At the HSE06+D3(BJ) level, an O dangling bond (backed by one Hf) with Cl in place of the O near the interface of amorphous HfO2 on monolayer WSe2 (distance from interface 1 into the amorphous HfO2: 1.3 Å) (remark: one site in one model; not checked against measurements) shows a passivation reaction energy (negative if exothermic) exchanging atoms with Cl2 molecules and O2 molecules (Fermi level at mid-gap of monolayer WSe2) of -0.88 eV.